PBEsol run on GaTa5B2 [Fmmm], boron-site nitrogen, 1 out of 8 finished: substitution energy E_sub = 0.41 eV
HSE06 run on TiNb2SiC4 [P3m1], niobium-site tantalum (site 2 of 2), 1 out of 8 (remark: doubtful: it includes the strain energy of another functional's geometry) finished: substitution energy E_sub = -0.16 eV